Computed values

With r2SCAN+rVV10, we obtain for Tl3AsO3 in R3m a ΔEf of -0.94 eV atom⁻¹.

With r2SCAN+rVV10, we obtain for GaTeCl in Pnnm a ΔEf of -0.88 eV atom⁻¹.

Calculations on Hf2CuBeAl2 in C2/m with r²SCAN yield a ΔEf of -0.37 eV atom⁻¹.

With r2SCAN+rVV10, we obtain for FrPrF4 in Pnma a ΔEf of -3.95 eV atom⁻¹.